Calculated properties

## Mg at the Σ5 (310)[001] symmetric tilt grain boundary in fcc Al, Al-site substitution, solute areal density 0.99 nm⁻²
DFT-r2SCAN results
shortest Mg-Al distance: 2.94 Å
expansion normal to the boundary, relative to the clean one: 0.02 Å